{"formula": "[Co(C5H7O2)(OH)(H2O)3]⁺ in aqueous solution", "case": "octahedral, singlet, ligand bound by 2 carbonyl O; ligand, in any protonation state: acetylacetonate", "xc": "ωB97M-V/SMD//B3LYP-D4 with no outer waters", "intrinsic atomic orbital charge on Co [e]": 1.45, "intrinsic atomic orbital charge on the acetylacetonate ligand [e]": -0.38, "intrinsic atomic orbital charge on the hydroxide ligand [e]": -0.56, "mean intrinsic atomic orbital charge per water ligand [e]": 0.16, "intrinsic atomic orbital charge on the most positive H [e]": 0.443}